HSE06 hybrid DFT run on PtNiO2, (11-20) film, about 7 Å thick (on the ordered crystal's own axes) (remark: not the ground state) finished: electron work function = 4.89 eV
HSE06 hybrid DFT run on rhombohedral PtBi2Se (11-20) surface (R-3m, rhombohedral), 7.9 Å thick film finished: electron work function = 4.32 eV
HLE17 run on orthorhombic UPb2 (100) surface (Cmmm, orthorhombic), 9.0 Å thick film (remark: doubtful) finished: electron work function = 4.30 eV
r2SCAN meta-GGA run on orthorhombic Ca3Mg2In3 (010) surface (Immm, orthorhombic), 7.4 Å thick film finished: electron work function = 3.30 eV
HSE06 hybrid DFT run on CrRh2, thin film exposing the (001) face, about 11 Å thick, with tungsten in place of the outermost chromium finished: electron work function = 5.04 eV
DFT (PBEsol) run on orthorhombic Y3Ni (001) surface (Pnma, orthorhombic), 9.4 Å thick film finished: electron work function = 3.37 eV
DFT (PBEsol) run on monoclinic Ba3Sr (100) surface (C2/m, monoclinic), 12.2 Å thick film finished: electron work function = 2.40 eV
r2SCAN meta-GGA run on Ta2WCo9 (P-3m1), (0001) surface, 18.6 Å film finished: electron work function = 5.07 eV
r2SCAN meta-GGA run on orthorhombic CuFe2S3 (010) surface (Pnma, orthorhombic), 14.4 Å thick film finished: electron work function = 5.28 eV
WC run on VGe (P213), (001) surface, 4.8 Å film finished: electron work function = 4.03 eV
DFT (PBEsol) run on Nb3AsP2 (Fdd2), (010) surface, 3.6 Å film finished: electron work function = 4.31 eV
HSE12s run on monoclinic Hf2TaSSe5 (Cm, monoclinic), nanosheet, 2L (remark: doubtful) finished: electron work function = 5.03 eV
DFT-LDA run on rhombohedral cadmium cyanamide (10-10) surface (R-3m, rhombohedral), 4.1 Å thick film finished: electron work function = 5.45 eV
vdW-DF3-opt2 run on hexagonal IrPd5 (11-20) surface (P-6m2, hexagonal), 4.1 Å thick film finished: electron work function = 5.09 eV
r2SCAN meta-GGA run on CoCuSn4, thin film exposing the (11-20) face, ~9 Å thick ({110} of the parent cubic lattice), outermost Sn replaced by Al finished: electron work function = 4.34 eV
HSE06 hybrid DFT run on monoclinic iron chromium sulfide (001) surface (C2/m, monoclinic), 10.2 Å thick film (remark: doubtful: the result may have an error that comes from the set-up or the analysis) finished: electron work function = 5.08 eV
DFT-LDA run on rhombohedral Rh2Cu2Zn3 (0001) surface (R-3m, rhombohedral), 6.0 Å thick film finished: electron work function = 4.72 eV
HSE06 hybrid DFT run on tetragonal HfTiMoPd (110) surface (P4mm, tetragonal), 4.6 Å thick film (remark: doubtful) finished: electron work function = 4.13 eV
GAM run on hexagonal Ca2RhIn3 (10-10) surface (P6_3/mmc, hexagonal), 15.3 Å thick film finished: electron work function = 3.11 eV
r2SCAN meta-GGA run on Na2Ta2SeS3 (P3m1), (11-20) surface, 6.8 Å film (remark: doubtful) finished: electron work function = 3.30 eV
r2SCAN meta-GGA run on cubic CuSnSb (110) surface (F-43m, cubic), 11.4 Å thick film finished: electron work function = 4.40 eV
DFT (PBEsol) run on Ta3CSe3, neutral carbon vacancy (VC) in a sheet, 28-atom simulation cell finished: electron work function = 4.90 eV
HSE06 hybrid DFT run on tetragonal Zr3TiRh4 (110) surface (P4/mmm, tetragonal), 11.0 Å thick film finished: electron work function = 4.05 eV
r2SCAN-L run on cubic MgScAu2 (110) surface (Fm-3m, cubic), 14.0 Å thick film finished: electron work function = 3.75 eV
DFT-LDA run on NiHfAs2, (001) film, about 13 Å thick (on the ordered crystal's own axes) finished: electron work function = 4.78 eV
DFT (PBEsol) run on triclinic Ag5In2Sn2 (010) surface (P-1, triclinic), 20.3 Å thick film finished: electron work function = 4.14 eV
r2SCAN+SOC run on monoclinic Ba8CuGa2 (110) surface (C2/m, monoclinic), 10.8 Å thick film finished: electron work function = 2.26 eV
r2SCAN meta-GGA run on EuRu2As2, thin film exposing the (101) face, about 8 Å thick, with antimony in place of the outermost arsenic finished: electron work function = 4.59 eV
HSE06 hybrid DFT run on tetragonal W2IrRh (110) surface (P4/mmm, tetragonal), 5.8 Å thick film finished: electron work function = 4.60 eV
N12 run on orthorhombic TiTaMo3 (010) surface (Fmm2, orthorhombic), 9.1 Å thick film finished: electron work function = 4.30 eV
DFT (PBEsol) run on Ti4In, thin film exposing the (010) face, approximately 8 Å in thickness, {001}-oriented with respect to the parent tetragonal axes (remark: doubtful: the cells may be in different spin or electronic states, so their differences needn't come from the stated change) finished: electron work function = 3.85 eV
r2SCAN+D3(BJ) run on hexagonal Mg3Y3IrPt2 (10-10) surface (P-62m, hexagonal), 6.3 Å thick film finished: electron work function = 3.28 eV